Calculated properties

Q: What does DFT (r2SCAN) give for NbCu5O4 (P2/c)?
A: The density is 6.58 g/cm³, the energy above competing phases is 208 meV/atom, the cohesive energy is 4.76 eV/atom and the states at Fermi level is 0.31 per eV per atom.

Q: What does spin-polarised G0W0 from r2SCAN give for LTO CuLa2O4 (start: r²SCAN)?
A: The margin from the conduction edge up to the lowest empty d level by G0W0 from r2SCAN is 0.00 eV.

Task: estimate the PBEsol+DMFT at 600 K result for RhNiZnO4 (Imma) (double counting: following, bands: pbesol, kelvin: 600).
Answer: magnetic ions' share of the states at the poorer edge of that gap 66 %

Task: estimate the r2SCAN+rVV10 result for Zr2SiSe6 (P2_1/m).
Answer: theoretical band gap 0.33 eV

Task: estimate the r2SCAN+U result for FeTlO2 (R32).
Answer: shear modulus 27 GPa and Young's modulus 70 GPa

Task: estimate the DFT (r2SCAN) result for the AgF3 (11-20) surface (P6_122).
Answer: surface energy 0.27 J/m²

Q: What does r2SCAN+rVV10 give for SmCs3Sb2 (Pccm)?
A: The density is 4.32 g/cm³ and the energy above competing phases is 37 meV/atom.

Task: estimate the r2SCAN+U result for MoMn3O6 (R3).
Answer: bulk modulus 132 GPa

Task: estimate the r2SCAN+DMFT at 600 K, paramagnetic result for YMo3B4O12 (R32) (double counting: following, bands: r2scan, kelvin: 600).
Answer: gap of the paramagnet by DMFT 2.5 eV, paramagnet's largest lasting local moment along one axis by DMFT 2.83 μB and largest instantaneous local moment along one axis by DMFT 2.98 μB

Q: What does DFT (r2SCAN) give for BaCoO3 (Pm-3m)?
A: The shear modulus is 76 GPa and the Young's modulus is 194 GPa.

Task: estimate the DFT (r2SCAN) result for Hf2GeO2 (P-1).
Answer: volume 15.1 Å³ per atom

Q: What does DFT (r2SCAN) give for CrMoN2 (Pmn21) (substrate: TiN(111))?
A: The strain at the best simple match to TiN(111) is 5.0 % and the smallest cell that fits TiN(111) within 2% is 186 Å².

Q: What does DD-RSH-CAM with spin-orbit coupling give for Rh2O3(II)-type Ga2O3?
A: The theoretical excess of the least direct gap over the band gap by DD-RSH-CAM is 0.15 eV.

Task: estimate the r2SCAN+U result for MoMnF5 (P1).
Answer: energy of formation -2.79 eV per atom

Task: estimate the r2SCAN+U result for VFeO3 (P2_1/c).
Answer: energy of formation -2.07 eV per atom

Task: estimate the DFT (r2SCAN) result for LaYb2N3 (P21/m).
Answer: energy of formation -1.48 eV per atom